DFT results

Within r²SCAN, cubic ordered ZnSe₀.₇₅S₀.₂₅ [P4̄3m, No. 215] is found to have an energy of mixing ΔE_mix (reference states: ZnS and ZnSe, both in space group F4̄3m) of 7.103 meV/atom.
cubic ordered ZnSe₀.₂₅S₀.₇₅ [P4̄3m, No. 215] was studied in HSE (remark: doubtful: it includes the strain energy of another functional's geometry), where its energy of mixing ΔE_mix (reference states: ZnS and ZnSe, both in space group F4̄3m) equals 7.156 meV/atom.